With DFT-PBEsol, we obtain for AgZnGaS3 (Cm) a lowest zone-center optical phonon frequency (negative if imaginary) of 45.87 1/cm.
With r²SCAN+D3(BJ), we obtain for Ba2TlIO6 (R-3) a lowest zone-center optical phonon frequency (negative if imaginary) of 64.35 1/cm, a mean electronic dielectric constant ε∞ of 4.380, a n_avg (long-wavelength limit, mean over directions) of 2.093 and a refractive index difference ne − no of -0.059.
Calculations on Ni3In2Se2 (R-3m) with SevenNet-0 (machine-learned potential) yield a lowest zone-center optical phonon frequency (negative if imaginary) of 44.22 1/cm.
With DFT-r2SCAN, we obtain for Cu2CdSnSTe3 (Cm) (external pressure of 1 GPa) a lowest zone-center optical phonon frequency (negative if imaginary) of 45.92 1/cm.